Simulation summary

decomposition of surface-bound CH3CH2I to surface-bound CH2CH2I and H on Mo(110) with 5.3 coadsorbed Br atoms per nm², surface cell area 1.12 nm² / rev-vdW-DF2 (remark: this method missed its lab check on clean surfaces' barriers; the layer rearranges into a higher form than its reference, and a lower one may exist; an adsorbed state may be short-lived; the saddle is mainly another motion than the bond's breaking; further bonds break past the saddle) / reverse barrier referenced to the products adsorbed separately: 0.20 eV